compound & symmetry & case & theory & remark & result \\
\hline
Li₂InAlSe₄ & I4̄2m & neutral antisite Al on the Li sublattice (Al_Li), 40-atom cell, from the pure elements & PET-OMat-S (machine-learned potential) & - & formation enthalpy 2.17 eV \\
VOF & P41212 & (001) surface, 12.1 Å film & HISS & - & calculated band gap 3.58 eV \\
FrCuO & Cmcm & (100) facet, 15.2 Å film & r²SCAN & - & E_surf 0.24 J m-2 \\
CaYPt₂ & Amm2 & - & PBEsol & - & DOS within ~0.2 eV of E_F 0.443 states/eV per atom; mean Fermi speed 5.161 10⁵ m/s; modulus of rigidity (Hill average) 33.00 GPa; Young's modulus (Voigt–Reuss–Hill average) 88.17 GPa; ν_H 0.336; polycrystalline longitudinal sound velocity 3.673 km/s \\
HfTiPdCu & P4mm & - & r²SCAN & - & DOS within ~0.2 eV of E_F 0.527 states/eV per atom \\
Ba₃NiO₄ & R3̄c & La-on-Ba substitution (La_Ba), 1 in 12 & r²SCAN & - & a-axis lattice constant 7.780 Å; lattice constant c 16.61 Å; mean dopant–neighbour distance over the 7 closest atoms 2.572 Å; per-atom volume change ΔV/V_0 -1.574 % \\
NbVMoAl & Ama2 & - & PET-OMAD-S (machine-learned potential) & - & transverse wave speed c_T in a polycrystalline solid 3.148 km/s; Debye temperature from elastic constants 423.7 K \\
BaSr₂O & Fd3̄m & Hf-on-Sr substitution (Hf_Sr), 1 in 16 & r²SCAN+rVV10 & doubtful: the cells may be in different spin or electronic states, so their differences needn't come from the stated change & energy of substitution -0.31 eV \\
HfTiGe & I4/mmm & (001) facet, 14.7 Å film & LDA & - & DOS within ~0.2 eV of E_F 0.943 states/eV per atom \\
Ni₃Cu₂Al₃ & P1̄ & - & PET-OMat-S (machine-learned potential) & - & bulk modulus 149 GPa \\
Pu₂Ni₂Sn & P4/mbm & (100) facet, 10.6 Å film & MACE-MPA-0 (machine-learned potential) & not the ground state & E_surf 1.23 J m-2 \\
Mg₂Al₃GaO₈ & R3̄m & - & SevenNet-l3i5 (machine-learned potential) & - & modulus of rigidity (Hill average) 88.14 GPa; Young's modulus (Voigt–Reuss–Hill average) 226.8 GPa; highest zone-center phonon frequency of the computed cell 708.5 cm-1; formation energy referenced to the Fd3̄m phases of MgAl₂O₄ and MgGa₂O₄ 6.859 meV atom⁻¹; ν_H 0.286; polycrystalline longitudinal sound velocity 8.713 km/s \\
Zr₂Ta₂MoC₅ & C2/m & P-on-C substitution (P_C) (next to 6 Ta), 1 in 15 & PBEsol & - & energy of substitution 1.39 eV \\
Ca₂PbBr₆ & P3̄1m & (101̄0) facet, 18.9 Å film & r²SCAN & - & VBM depth below vacuum 6.58 eV \\
Si₆Ge₅C & P31m & - & LDA & - & formation energy referenced to the P63mc phases of SiC and SiGe 101.7 meV atom⁻¹ \\
CdHg₅SeTe₅ & P1 & I-on-Te substitution (I_Te) (site 1 of 5), 1 in 10 & r²SCAN+D4 & - & calculated electronic gap between occupied and empty levels 0.000 eV \\